Task: estimate the AM05 result for LaCoNb2O7Br (P4/mmm) (-1.5% biaxial strain in the (001) plane).
Answer: net spin moment 0.25 Bohr magnetons per atom

Q: What does r2SCAN meta-GGA give for Cr5Mo4Fe (P4/mmm) (remark: doubtful)?
A: The N(E) within ~0.2 eV of EF is 0.658 states/eV per atom, the spin polarization around the Fermi energy is 30.97 % and the largest local magnetic moment (spin contribution) is 2.591 μB.

Task: estimate the r2SCAN meta-GGA result for Sr3Zn6Sn3PbGe2 (Fmm2) (keeping the Sr3Zn6Ga3PbGe2 lattice).
Answer: N(E) within ~0.4 eV of EF 0.270 states/eV per atom

Q: What does r2SCAN-L give for PbCd4S3Se2 (I4mm) (remark: doubtful: it includes the strain energy of another functional's geometry)?
A: The E_form is -0.63 eV atom⁻¹.

Q: What does r2SCAN meta-GGA give for Pb3Cd2S5 (I4/mmm) (+1.5% biaxial strain in the (100) plane)?
A: The electron effective mass m* is 0.27 m0.

Q: What does DFT-LDA give for Sc2Co4SnGe (P4/nmm)?
A: The net spin moment is 0.24 Bohr magnetons per atom.

Q: What does DFT-LDA give for Ba2Bi2O5 (P2_1/c) (uniaxial strain ∥ [010]: +1.5%)?
A: The electron effective mass m* is 0.55 m0.

Q: What does optB88-vdW give for Ba2SrTi3O9 (Cm)?
A: The electron effective mass m* is 0.82 m0.